First-principles data

an isolated system of one neutral cadmium atom and one neutral platinum atom (state: lowest found, energy reference: free atoms) was studied in scalar-relativistic CCSD(T) (remark: not checked against measurements; lacks spin-orbit coupling, which matters here), where its interatomic potential at 1.8 Å equals 7.232 eV and its interatomic potential at 2 Å equals 1.529 eV. Within r2SCAN+rVV10, a Hf atom (in C9H17HfN2O3; bonded to 2 N and 5 C, and to O of the surface) of the adsorbed product of the step O-Hf(C5H5)(NMe2)2* + O3 → O-Hf(C5H5)(NMe2)(NMeCH2-OOOH)* (earlier: HfCp(NMe2)3 binds at O-H and loses NMe2 as HNMe2) on hydroxylated α-cristobalite SiO<sub>2</sub>(101) (single silanols, 4.9 OH/nm²) (coverage 0.61 × 10¹⁴ cm⁻²) (remark: the product may have lower forms) is found to have a Hf-N bond length (min) of 2.04 Å, a max. Hf-N bond distance of 2.10 Å, a Hf-C bond length (min) of 2.47 Å, a max. Hf-C bond distance of 2.53 Å, an adsorbate–substrate bond distance d(Hf–O) of 1.97 Å and a z coordinate relative to the highest non-hydrogen atom of the slab without adsorbate of 1.7 Å. Within RPBE on r2SCAN geometries, a neutral missing phosphorus atom in molybdenum phosphide (MoP) (P-6m2, hexagonal) (chemical potentials bounded by the elemental phases or spontaneous vacancy formation, competing compounds not considered) (remark: not checked against measurements) is found to have a Mo-rich formation energy of 1.54 eV and a P-rich formation energy of 2.80 eV. Within LDA, polar orthorhombic (Pca21) Hf0.5Zr0.5O2 with Ba on 6.25% of the cation sites and compensating vacancies on 3.12% of the O sites ((111) film at +2% biaxial strain, one quasi-random Hf15Zr15Ba2O62 cell, single domain, axis 1 the long one and 3 along the polarization as counted from fluorite) (remark: not checked against measurements; the polar phase is strongly distorted; functionals disagree widely) is found to have a piezoelectric stress constant e33 of -1.53 C/m².